Simulation summary

With RPBE//r²SCAN+rVV10, we obtain for the reaction O-Zr(C5H5)(NMe2)2* + H → O-Zr(C5H5)(NMe2)* + HNMe2 (ligand's removal by a hydrogen atom; following O-H* + ZrCp(NMe2)3 → O-Zr(C5H5)(NMe2)2* + HNMe2; the grafted Zr is bonded to one O of the surface) on α-cristobalite SiO2(101) with 4.9 single silanols per nm² (1.63 nm² cell) (remark: not checked against measurements; other bonds change too) a reverse barrier (from the adsorbed products) of 1.16 eV and an overall barrier (largest rise from any state to a later one, desorption included) of 0.20 eV.